Relaxed structures from a DFT study of these cases:
- an N vacancy with added F near the interface of h-BN on monolayer WSe2
- an N vacancy near the interface of h-BN on monolayer WSe2

They can include metastable forms and reference structures, such as a clean host or a free molecule. Learned potentials proposed many of the starting structures, and made any amorphous part.

A periodic cell (B84FN83Se32W16), relaxed in HSE06+D3(BJ):
216
Lattice="13.1978 0 0 0 11.4296 0 0 0 16.7688" pbc="T T T"
Se 6.328 0.936 1.547
Se 9.631 0.942 1.544
Se 12.943 0.931 1.54
Se 1.405 3.809 1.544
Se 4.677 3.805 1.549
Se 7.984 3.802 1.541
Se 11.288 3.797 1.538
Se 9.633 6.664 1.538
Se 7.97 9.519 1.543
Se 11.302 9.522 1.542
Se 3.035 0.942 1.558
Se 3.037 6.662 1.564
Se 6.327 6.662 1.556
Se 12.938 6.663 1.552
Se 1.393 9.508 1.56
Se 4.686 9.512 1.563
W 3.038 2.849 3.202
W 6.327 2.844 3.184
W 9.634 2.845 3.186
W 12.954 2.839 3.174
W 1.386 5.707 3.205
W 4.685 5.704 3.209
W 7.984 5.709 3.192
W 11.285 5.709 3.188
W 3.039 8.562 3.214
W 6.337 8.563 3.207
W 9.637 8.582 3.175
W 12.937 8.563 3.203
W 1.386 11.416 3.203
W 4.686 11.42 3.206
W 7.983 11.421 3.196
W 11.288 11.424 3.192
Se 6.337 0.948 4.847
Se 9.634 0.948 4.843
Se 12.934 0.948 4.843
Se 1.386 3.796 4.847
Se 7.966 3.787 4.82
Se 11.315 3.78 4.802
Se 9.635 6.7 4.812
Se 7.993 9.517 4.845
Se 11.282 9.522 4.843
Se 3.033 0.944 4.853
Se 4.689 3.793 4.851
Se 3.035 6.654 4.86
Se 6.341 6.655 4.856
Se 12.924 6.656 4.851
Se 1.382 9.513 4.858
Se 4.693 9.517 4.86
F 9.681 4.832 6.814
B 10.26 4.169 7.833
N 9.69 2.93 8.231
N 11.566 4.555 8.241
B 2.115 0.244 8.311
N 3.534 0.545 8.317
B 12.964 1.035 8.322
B 6.367 1.107 8.33
N 1.178 1.328 8.312
N 7.782 1.379 8.344
B 10.618 1.841 8.338
B 4.028 1.911 8.315
N 12.029 2.12 8.328
N 5.452 2.215 8.33
B 1.659 2.69 8.33
B 8.272 2.744 8.33
N 3.072 2.983 8.31
B 12.51 3.478 8.338
B 3.538 4.346 8.326
B 1.159 5.141 8.345
N 2.577 5.424 8.319
B 11.965 5.927 8.339
B 3.038 6.789 8.308
N 4.453 7.075 8.316
B 0.665 7.576 8.335
N 2.083 7.867 8.307
B 4.911 8.441 8.314
N 12.896 8.64 8.333
N 6.32 8.731 8.328
B 2.561 9.23 8.308
N 3.974 9.524 8.311
B 0.198 10.008 8.32
B 6.81 10.085 8.328
N 1.618 10.31 8.312
B 4.464 10.885 8.313
N 12.472 11.105 8.33
N 5.879 11.175 8.313
B 8.709 0.266 8.356
N 10.128 0.495 8.385
B 5.952 3.589 8.376
N 0.714 3.771 8.37
N 7.4 3.906 8.431
N 4.96 4.635 8.361
B 5.407 5.996 8.372
N 0.19 6.216 8.359
N 10.939 6.956 8.429
B 7.247 7.655 8.412
N 8.661 7.881 8.447
B 11.463 8.34 8.384
B 9.156 9.234 8.394
N 10.569 9.469 8.39
N 8.225 10.338 8.354
B 11.059 10.828 8.369
B 7.874 5.324 8.525
N 6.817 6.289 8.453
B 9.464 6.695 8.52
N 2.106 0.267 11.636
B 3.52 0.539 11.639
B 10.119 0.539 11.647
N 6.348 1.084 11.646
N 12.947 1.083 11.637
B 1.164 1.355 11.637
B 7.763 1.356 11.648
N 3.992 1.9 11.641
N 10.59 1.9 11.637
B 5.406 2.172 11.646
B 12.005 2.172 11.636
N 1.635 2.716 11.637
N 8.234 2.717 11.647
B 3.049 2.988 11.642
B 9.648 2.99 11.642
N 12.476 3.533 11.633
B 0.692 3.805 11.638
N 3.52 4.349 11.646
N 10.119 4.349 11.645
B 11.532 4.621 11.641
N 1.163 5.165 11.641
B 2.577 5.438 11.645
N 12.004 5.982 11.646
B 0.22 6.254 11.644
N 3.049 6.798 11.646
N 0.692 7.615 11.645
B 2.106 7.887 11.644
B 12.947 8.703 11.648
N 2.577 9.247 11.64
B 3.991 9.52 11.644
N 0.221 10.064 11.643
B 1.635 10.336 11.64
N 4.463 10.88 11.641
B 5.877 11.153 11.647
B 12.476 11.152 11.644
N 8.705 0.267 11.651
N 5.877 3.533 11.652
B 7.291 3.805 11.654
B 4.934 4.621 11.654
N 7.762 5.166 11.664
B 9.177 5.437 11.657
N 5.405 5.982 11.66
B 6.819 6.255 11.667
N 9.647 6.799 11.666
B 4.462 7.071 11.654
B 11.062 7.07 11.656
N 7.29 7.615 11.669
B 8.705 7.888 11.67
N 4.934 8.431 11.651
N 11.533 8.431 11.656
B 6.348 8.704 11.66
N 9.176 9.248 11.665
B 10.59 9.52 11.659
N 6.819 10.064 11.655
B 8.234 10.336 11.659
N 11.062 10.88 11.65
B 2.111 0.269 14.944
B 8.71 0.269 14.944
N 3.525 0.54 14.934
N 10.124 0.54 14.93
B 5.88 3.534 14.946
B 12.479 3.534 14.941
N 0.695 3.806 14.932
N 7.294 3.806 14.934
N 4.938 4.624 14.944
N 11.537 4.624 14.937
B 1.167 5.166 14.939
B 7.766 5.166 14.941
B 5.41 5.983 14.949
B 12.009 5.983 14.943
N 0.226 6.255 14.933
N 6.824 6.255 14.939
B 2.581 9.249 14.948
B 9.18 9.249 14.947
N 3.994 9.521 14.94
N 10.593 9.521 14.935
N 1.639 10.338 14.943
N 8.238 10.338 14.944
B 4.466 10.881 14.942
B 11.065 10.881 14.937
B 6.352 1.084 14.963
B 12.951 1.084 14.957
N 1.168 1.357 14.956
N 7.767 1.357 14.96
B 3.996 1.901 14.956
B 10.594 1.901 14.951
N 5.409 2.173 14.961
N 12.008 2.173 14.955
B 1.638 2.718 14.953
B 8.237 2.718 14.955
N 3.053 2.99 14.966
N 9.652 2.989 14.964
B 3.524 4.35 14.959
B 10.123 4.35 14.954
N 2.581 5.438 14.958
N 9.18 5.438 14.956
B 3.053 6.799 14.966
B 9.652 6.799 14.964
N 4.467 7.072 14.966
N 11.066 7.072 14.96
B 0.696 7.615 14.957
B 7.295 7.615 14.961
N 2.11 7.888 14.963
N 8.709 7.888 14.964
B 4.938 8.433 14.962
B 11.536 8.433 14.956
N 6.352 8.704 14.973
N 12.951 8.704 14.967
B 0.225 10.065 14.957
B 6.824 10.065 14.961
N 5.88 11.153 14.958
N 12.479 11.153 14.952

A periodic cell (B84FN83Se32W16), relaxed in HSE06+D3(BJ):
216
Lattice="13.1978 0 0 0 11.4296 0 0 0 16.7688" pbc="T T T"
Se 0.494 0.948 1.558
Se 3.784 0.958 1.576
Se 7.077 0.951 1.565
Se 10.38 0.958 1.563
Se 2.154 3.825 1.563
Se 5.426 3.821 1.567
Se 8.733 3.818 1.559
Se 12.037 3.813 1.556
Se 0.49 6.679 1.57
Se 3.786 6.678 1.582
Se 7.076 6.678 1.575
Se 10.382 6.68 1.557
Se 2.142 9.524 1.578
Se 5.435 9.528 1.581
Se 8.72 9.535 1.562
Se 12.051 9.538 1.56
W 2.135 0.003 3.221
W 5.435 0.006 3.224
W 8.732 0.007 3.214
W 12.037 0.011 3.21
W 0.505 2.856 3.193
W 3.787 2.865 3.22
W 7.076 2.86 3.201
W 10.383 2.862 3.204
W 2.136 5.723 3.223
W 5.435 5.72 3.227
W 8.733 5.725 3.21
W 12.034 5.725 3.206
W 0.488 8.579 3.222
W 3.789 8.578 3.233
W 7.086 8.579 3.225
W 10.386 8.598 3.193
Se 8.714 3.803 4.838
Se 12.064 3.796 4.821
Se 10.384 6.716 4.83
Se 0.485 0.964 4.861
Se 3.782 0.961 4.871
Se 7.086 0.964 4.865
Se 10.383 0.964 4.861
Se 2.135 3.812 4.865
Se 5.438 3.809 4.869
Se 0.476 6.672 4.869
Se 3.784 6.67 4.878
Se 7.09 6.672 4.874
Se 2.132 9.53 4.877
Se 5.442 9.533 4.878
Se 8.742 9.534 4.864
Se 12.031 9.538 4.861
F 10.422 4.843 6.833
B 10.998 4.178 7.852
N 10.427 2.938 8.248
B 2.853 0.252 8.329
N 4.271 0.552 8.334
B 0.503 1.042 8.339
B 7.105 1.115 8.347
N 1.915 1.336 8.33
B 4.765 1.919 8.332
N 12.767 2.128 8.346
N 6.189 2.222 8.347
B 2.396 2.698 8.348
B 9.009 2.751 8.347
N 3.809 2.991 8.328
B 4.276 4.354 8.343
N 12.304 4.562 8.262
N 3.315 5.432 8.336
B 3.776 6.796 8.325
N 5.191 7.083 8.334
N 2.821 7.874 8.325
B 5.649 8.448 8.332
N 7.057 8.739 8.345
B 3.298 9.238 8.326
N 4.711 9.531 8.328
B 0.935 10.016 8.338
B 7.547 10.092 8.345
N 2.356 10.317 8.331
B 5.202 10.893 8.33
N 0.011 11.113 8.347
N 6.616 11.183 8.33
B 9.446 0.274 8.373
N 10.866 0.503 8.402
N 8.519 1.387 8.361
B 11.355 1.849 8.355
B 0.049 3.486 8.357
B 6.689 3.596 8.394
N 1.451 3.779 8.389
N 8.137 3.914 8.448
N 5.697 4.643 8.379
B 1.897 5.148 8.364
B 12.703 5.935 8.359
B 6.144 6.004 8.39
N 0.928 6.224 8.378
N 11.676 6.964 8.448
B 1.402 7.584 8.353
B 7.985 7.663 8.429
B 12.201 8.348 8.402
N 0.435 8.648 8.351
B 9.893 9.242 8.411
N 11.306 9.477 8.407
N 8.963 10.346 8.371
B 11.797 10.836 8.386
B 8.611 5.332 8.543
N 7.554 6.297 8.47
B 10.202 6.703 8.538
N 9.399 7.889 8.464
N 2.84 0.275 11.655
N 9.439 0.275 11.668
B 4.254 0.547 11.657
B 10.853 0.547 11.665
N 0.483 1.091 11.655
N 7.082 1.092 11.664
B 1.897 1.363 11.655
B 8.496 1.364 11.666
N 4.725 1.908 11.659
N 11.324 1.908 11.655
B 6.139 2.18 11.664
B 12.738 2.18 11.654
N 2.369 2.724 11.656
N 8.968 2.724 11.664
B 3.782 2.996 11.66
B 10.382 2.997 11.659
N 0.011 3.541 11.651
N 6.611 3.541 11.669
B 1.426 3.813 11.656
B 8.025 3.813 11.671
N 4.254 4.357 11.664
N 10.852 4.357 11.662
B 5.668 4.629 11.672
B 12.266 4.629 11.658
N 1.897 5.173 11.659
N 8.495 5.174 11.68
B 3.311 5.446 11.663
B 9.91 5.445 11.674
N 6.139 5.99 11.678
N 12.738 5.99 11.664
B 0.954 6.262 11.663
B 7.553 6.263 11.684
N 3.782 6.806 11.664
N 10.381 6.807 11.683
B 5.196 7.079 11.671
B 11.796 7.078 11.674
N 1.426 7.623 11.663
N 8.024 7.623 11.687
B 2.84 7.895 11.662
B 9.438 7.895 11.687
N 5.668 8.439 11.669
N 12.267 8.439 11.674
B 0.483 8.711 11.666
B 7.081 8.712 11.678
N 3.311 9.255 11.658
N 9.91 9.256 11.683
B 4.725 9.528 11.662
B 11.324 9.528 11.677
N 0.954 10.072 11.661
N 7.553 10.072 11.672
B 2.368 10.344 11.658
B 8.967 10.345 11.676
N 5.197 10.888 11.659
N 11.796 10.888 11.668
B 0.012 11.16 11.662
B 6.61 11.161 11.665
N 10.855 0.548 14.948
B 2.842 0.277 14.961
B 9.441 0.277 14.961
N 4.256 0.548 14.952
B 0.484 1.093 14.976
B 7.083 1.093 14.98
N 1.899 1.366 14.974
N 8.498 1.366 14.977
B 4.727 1.909 14.973
B 11.325 1.909 14.969
N 6.14 2.182 14.979
N 12.739 2.182 14.973
B 2.369 2.727 14.972
B 8.968 2.727 14.973
N 3.784 2.998 14.984
N 10.383 2.998 14.982
B 0.012 3.543 14.959
B 6.611 3.543 14.964
N 1.426 3.815 14.951
N 8.025 3.815 14.953
B 4.255 4.359 14.977
B 10.854 4.359 14.972
N 5.669 4.632 14.962
N 12.268 4.632 14.955
B 1.898 5.175 14.958
B 8.497 5.175 14.96
N 3.312 5.447 14.976
N 9.911 5.447 14.974
B 6.141 5.992 14.966
B 12.74 5.992 14.96
N 0.957 6.263 14.951
N 7.556 6.263 14.956
B 3.784 6.808 14.984
B 10.383 6.808 14.982
N 5.198 7.081 14.983
N 11.797 7.081 14.978
B 1.427 7.624 14.975
B 8.026 7.624 14.979
N 2.841 7.897 14.981
N 9.44 7.897 14.982
B 5.669 8.441 14.98
B 12.267 8.441 14.975
N 0.484 8.713 14.986
N 7.083 8.713 14.991
B 3.312 9.258 14.967
B 9.911 9.258 14.965
N 4.725 9.529 14.958
N 11.324 9.529 14.954
B 0.956 10.074 14.975
B 7.555 10.074 14.978
N 2.37 10.347 14.961
N 8.969 10.347 14.961
B 5.197 10.889 14.96
B 11.796 10.889 14.956
N 0.013 11.162 14.971
N 6.612 11.162 14.976

A periodic cell (B84N84Se32W16), relaxed in r2SCAN+rVV10:
216
Lattice="13.1978 0 0 0 11.4296 0 0 0 16.7688" pbc="T T T"
Se 2.964 1.112 1.576
Se 6.266 1.111 1.576
Se 9.562 1.111 1.573
Se 12.866 1.11 1.574
Se 1.32 3.97 1.575
Se 4.615 3.965 1.576
Se 7.916 3.97 1.574
Se 11.214 3.965 1.573
Se 2.967 6.826 1.576
Se 6.262 6.827 1.575
Se 9.565 6.825 1.574
Se 12.863 6.827 1.573
Se 1.316 9.68 1.575
Se 4.618 9.685 1.577
Se 7.913 9.68 1.575
Se 11.217 9.684 1.573
W 1.316 0.156 3.24
W 4.616 0.16 3.242
W 7.915 0.156 3.24
W 11.215 0.16 3.238
W 2.966 3.015 3.242
W 6.268 3.016 3.241
W 9.565 3.015 3.238
W 12.867 3.016 3.239
W 1.317 5.875 3.24
W 4.616 5.871 3.242
W 7.916 5.875 3.24
W 11.215 5.871 3.238
W 2.969 8.73 3.241
W 6.266 8.73 3.241
W 9.568 8.73 3.239
W 12.865 8.73 3.239
Se 2.963 1.112 4.907
Se 6.267 1.111 4.906
Se 9.563 1.112 4.904
Se 12.864 1.111 4.904
Se 1.317 3.97 4.905
Se 4.615 3.964 4.907
Se 7.919 3.97 4.904
Se 11.213 3.965 4.903
Se 2.966 6.825 4.906
Se 6.264 6.826 4.906
Se 9.566 6.825 4.903
Se 12.861 6.827 4.905
Se 1.315 9.679 4.905
Se 4.618 9.684 4.907
Se 7.916 9.679 4.905
Se 11.217 9.685 4.904
B 6.373 1.026 8.348
B 12.972 1.026 8.348
N 1.189 1.299 8.348
N 7.788 1.299 8.347
B 10.616 1.842 8.348
B 8.258 2.659 8.349
N 3.074 2.932 8.339
N 9.673 2.931 8.336
B 10.145 4.292 8.348
N 2.603 5.38 8.348
N 9.202 5.38 8.344
B 3.074 6.741 8.348
B 9.673 6.741 8.345
N 4.488 7.014 8.347
N 11.087 7.014 8.345
B 0.717 7.557 8.35
B 7.316 7.557 8.348
N 8.73 7.83 8.349
N 6.373 8.646 8.338
N 12.972 8.646 8.339
N 5.902 11.095 8.348
N 12.501 11.095 8.348
B 2.132 0.21 8.363
B 8.731 0.21 8.361
N 3.546 0.482 8.365
N 10.145 0.482 8.363
B 4.017 1.843 8.35
N 5.43 2.115 8.351
N 12.029 2.115 8.351
B 1.659 2.659 8.352
B 5.902 3.476 8.365
B 12.501 3.476 8.365
N 0.716 3.747 8.372
N 7.315 3.747 8.369
B 3.546 4.292 8.351
N 4.96 4.565 8.37
N 11.559 4.565 8.368
B 1.188 5.108 8.363
B 7.787 5.108 8.36
B 5.431 5.925 8.36
B 12.03 5.925 8.36
N 0.247 6.196 8.364
N 6.846 6.197 8.361
N 2.131 7.83 8.352
B 4.959 8.374 8.351
B 11.558 8.374 8.351
B 2.602 9.191 8.367
B 9.201 9.191 8.365
N 4.016 9.462 8.373
N 10.615 9.462 8.371
B 0.246 10.007 8.352
B 6.845 10.007 8.351
N 1.66 10.28 8.371
N 8.259 10.28 8.37
B 4.488 10.823 8.364
B 11.087 10.823 8.362
N 2.129 0.214 11.626
N 8.728 0.215 11.625
B 3.543 0.487 11.626
B 10.142 0.487 11.625
N 6.371 1.031 11.625
N 12.97 1.031 11.626
B 1.186 1.303 11.626
B 7.785 1.303 11.625
N 4.014 1.847 11.626
N 10.613 1.847 11.625
B 5.428 2.12 11.625
B 12.027 2.12 11.625
N 1.658 2.664 11.626
N 8.257 2.664 11.624
B 3.072 2.936 11.626
B 9.671 2.936 11.624
N 5.9 3.48 11.624
N 12.499 3.48 11.625
B 0.715 3.752 11.625
B 7.314 3.752 11.624
N 3.543 4.296 11.625
N 10.142 4.297 11.623
B 4.957 4.569 11.625
B 11.556 4.569 11.624
N 1.186 5.113 11.625
N 7.785 5.113 11.623
B 2.6 5.385 11.625
B 9.199 5.385 11.623
N 5.428 5.929 11.624
N 12.027 5.929 11.624
B 0.244 6.202 11.625
B 6.843 6.202 11.624
N 3.072 6.746 11.625
N 9.671 6.746 11.623
B 4.486 7.018 11.625
B 11.085 7.018 11.624
N 0.715 7.562 11.625
N 7.314 7.562 11.624
B 2.129 7.834 11.626
B 8.728 7.834 11.623
N 4.957 8.378 11.625
N 11.556 8.379 11.624
B 6.371 8.651 11.624
B 12.97 8.651 11.625
N 2.6 9.195 11.626
N 9.199 9.195 11.624
B 4.014 9.467 11.626
B 10.613 9.467 11.624
N 0.244 10.011 11.626
N 6.842 10.011 11.625
B 1.658 10.283 11.626
B 8.257 10.284 11.624
N 4.486 10.828 11.626
N 11.085 10.828 11.625
B 5.9 11.1 11.625
B 12.499 11.1 11.625
B 2.133 0.208 14.889
B 8.732 0.208 14.888
N 3.548 0.48 14.886
N 10.146 0.48 14.886
B 6.375 1.025 14.902
B 12.974 1.025 14.902
N 1.19 1.297 14.903
N 7.789 1.297 14.902
B 4.018 1.841 14.901
B 10.617 1.841 14.9
N 5.432 2.114 14.898
N 12.031 2.114 14.899
B 1.661 2.658 14.899
B 8.26 2.658 14.898
N 3.075 2.93 14.911
N 9.674 2.93 14.91
B 5.903 3.474 14.883
B 12.502 3.474 14.883
N 0.718 3.746 14.878
N 7.317 3.746 14.877
B 3.547 4.29 14.899
B 10.146 4.29 14.898
N 4.961 4.563 14.879
N 11.56 4.563 14.879
B 1.19 5.106 14.887
B 7.789 5.106 14.886
N 2.604 5.378 14.902
N 9.203 5.378 14.901
B 5.433 5.923 14.888
B 12.032 5.923 14.888
N 0.248 6.195 14.886
N 6.847 6.195 14.885
B 3.075 6.739 14.902
B 9.674 6.739 14.901
N 4.49 7.012 14.902
N 11.089 7.012 14.902
B 0.719 7.555 14.9
B 7.318 7.555 14.9
N 2.132 7.828 14.899
N 8.731 7.828 14.898
B 4.96 8.372 14.898
B 11.559 8.372 14.898
N 6.375 8.644 14.911
N 12.974 8.644 14.911
B 2.604 9.189 14.884
B 9.203 9.189 14.883
N 4.017 9.46 14.878
N 10.616 9.46 14.877
B 0.248 10.005 14.899
B 6.847 10.005 14.898
N 1.662 10.278 14.88
N 8.261 10.278 14.879
B 4.489 10.821 14.888
B 11.088 10.821 14.887
N 5.904 11.093 14.902
N 12.502 11.093 14.902

A periodic cell (B84FN84Se32W16, charge -1), relaxed in r2SCAN+rVV10:
217
Lattice="13.1978 0 0 0 11.4296 0 0 0 16.7688" pbc="T T T"
Se 1.434 0.8 1.587
Se 4.736 0.807 1.609
Se 8.025 0.797 1.608
Se 11.326 0.804 1.587
Se 3.081 3.663 1.589
Se 6.379 3.662 1.598
Se 9.67 3.662 1.587
Se 12.978 3.66 1.581
Se 1.433 6.523 1.583
Se 4.731 6.52 1.593
Se 8.027 6.525 1.592
Se 11.325 6.518 1.583
Se 3.081 9.378 1.597
Se 6.373 9.38 1.612
Se 9.675 9.376 1.597
Se 12.975 9.378 1.584
W 1.429 2.709 3.25
W 11.328 2.712 3.249
W 12.98 5.567 3.246
W 4.728 2.714 3.264
W 8.029 2.708 3.262
W 3.079 5.568 3.252
W 6.381 5.568 3.26
W 9.679 5.567 3.251
W 1.427 8.426 3.253
W 4.726 8.422 3.266
W 8.028 8.425 3.265
W 11.329 8.422 3.253
W 3.081 11.283 3.263
W 6.379 11.282 3.272
W 9.683 11.281 3.262
W 12.978 11.282 3.25
Se 1.425 0.805 4.918
Se 4.728 0.809 4.931
Se 8.033 0.802 4.93
Se 11.335 0.809 4.918
Se 3.071 3.667 4.92
Se 6.38 3.664 4.925
Se 9.68 3.666 4.918
Se 12.977 3.663 4.912
Se 1.428 6.52 4.915
Se 4.725 6.512 4.923
Se 8.034 6.517 4.923
Se 11.33 6.514 4.914
Se 3.073 9.376 4.924
Se 6.375 9.376 4.933
Se 9.683 9.374 4.923
Se 12.974 9.38 4.917
N 6.345 11.188 8.241
B 2.576 0.304 8.318
B 9.172 0.303 8.306
N 3.987 0.575 8.292
N 10.588 0.575 8.323
B 0.219 1.12 8.329
B 6.816 1.117 8.287
N 1.632 1.393 8.338
N 8.232 1.392 8.299
B 4.46 1.934 8.3
B 11.058 1.935 8.334
N 5.873 2.208 8.268
N 12.473 2.208 8.328
B 2.104 2.752 8.337
B 8.701 2.75 8.317
N 3.517 3.024 8.321
N 10.117 3.024 8.334
B 6.344 3.566 8.293
B 12.944 3.569 8.338
N 1.161 3.841 8.334
N 7.759 3.84 8.298
B 3.988 4.384 8.314
B 10.587 4.384 8.332
N 5.401 4.657 8.301
N 12.001 4.658 8.341
B 1.631 5.202 8.337
B 8.229 5.201 8.313
N 3.045 5.473 8.311
N 9.645 5.473 8.311
B 5.873 6.018 8.322
N 7.286 6.289 8.321
B 3.518 6.835 8.319
B 10.115 6.835 8.327
N 4.931 7.106 8.323
B 1.161 7.651 8.345
B 7.757 7.651 8.311
N 2.574 7.922 8.312
N 9.173 7.922 8.301
B 5.404 8.467 8.303
B 12.002 8.468 8.346
N 0.219 8.739 8.348
N 6.817 8.737 8.292
B 3.048 9.284 8.3
B 9.643 9.285 8.3
N 4.46 9.554 8.273
N 11.06 9.556 8.312
B 0.691 10.1 8.324
B 7.286 10.101 8.286
N 2.103 10.372 8.304
N 8.703 10.372 8.274
B 4.933 10.916 8.285
B 11.53 10.917 8.318
N 12.945 11.189 8.31
B 12.472 6.019 8.359
N 0.688 6.29 8.358
N 11.53 7.108 8.358
N 6.819 1.15 11.318
N 7.3 10.085 11.318
N 4.899 10.916 11.317
B 3.986 0.565 11.435
B 8.21 1.4 11.436
B 5.883 2.208 11.434
B 6.822 8.756 11.434
B 4.452 9.576 11.435
B 8.684 10.367 11.435
N 2.56 0.306 11.513
N 9.163 0.306 11.492
N 4.457 1.937 11.491
N 8.701 2.763 11.514
N 6.342 3.582 11.509
B 7.755 3.846 11.536
N 7.759 7.65 11.51
B 9.169 7.926 11.539
N 5.399 8.477 11.492
N 3.032 9.284 11.513
N 9.645 9.282 11.512
B 2.095 10.375 11.54
B 10.568 0.576 11.566
N 0.209 1.122 11.607
B 1.626 1.392 11.576
N 11.051 1.938 11.595
B 12.463 2.209 11.613
N 2.1 2.754 11.594
B 3.522 3.02 11.566
B 10.108 3.028 11.577
N 12.94 3.57 11.621
B 1.159 3.841 11.617
N 3.986 4.388 11.59
N 10.585 4.389 11.609
B 5.402 4.665 11.566
B 11.998 4.659 11.622
N 1.629 5.204 11.622
N 8.229 5.208 11.582
B 3.046 5.478 11.608
B 9.641 5.477 11.598
N 5.87 6.027 11.578
N 12.47 6.019 11.626
B 0.686 6.292 11.624
B 7.286 6.298 11.561
N 3.514 6.839 11.592
N 10.115 6.836 11.595
B 4.932 7.124 11.562
B 11.526 7.109 11.612
N 1.154 7.652 11.613
B 2.57 7.928 11.577
N 11.997 8.468 11.61
B 0.212 8.742 11.609
B 11.05 9.557 11.575
N 0.678 10.102 11.595
N 11.521 10.919 11.592
B 12.933 11.191 11.602
B 6.339 11.194 11.685
F 6.338 11.193 13.141
N 10.579 0.579 14.914
B 0.22 1.124 14.877
N 1.635 1.395 14.883
B 11.053 1.938 14.882
N 12.471 2.211 14.872
B 2.106 2.755 14.883
N 3.519 3.025 14.916
N 10.109 3.026 14.882
B 12.942 3.573 14.865
N 1.16 3.845 14.871
N 7.755 3.845 14.938
B 3.988 4.387 14.901
B 10.581 4.388 14.873
N 5.401 4.659 14.911
N 11.997 4.662 14.865
B 1.631 5.207 14.868
B 8.224 5.207 14.897
N 3.045 5.479 14.889
N 9.64 5.479 14.892
B 5.871 6.024 14.895
B 12.469 6.024 14.851
N 0.687 6.296 14.853
N 7.283 6.299 14.895
B 3.518 6.842 14.898
B 10.11 6.842 14.889
N 4.931 7.116 14.912
N 11.526 7.114 14.856
B 1.161 7.658 14.867
N 2.576 7.931 14.909
N 9.168 7.931 14.945
B 11.996 8.475 14.867
N 0.215 8.745 14.863
N 11.052 9.563 14.91
B 0.69 10.106 14.892
N 2.104 10.377 14.944
B 11.524 10.923 14.901
N 12.942 11.194 14.893
B 2.583 0.307 14.958
B 9.164 0.308 15.025
B 4.461 1.936 15.031
B 8.692 2.75 14.951
B 6.342 3.565 14.973
B 7.751 7.665 14.96
B 5.403 8.477 15.028
B 3.053 9.293 14.975
B 9.633 9.295 14.975
N 3.992 0.576 15.081
N 8.221 1.394 15.069
N 5.872 2.207 15.1
N 6.814 8.751 15.079
N 4.463 9.564 15.1
N 8.693 10.38 15.097
B 6.809 1.109 15.223
B 7.274 10.118 15.225
B 4.946 10.924 15.228
N 6.343 11.194 15.511
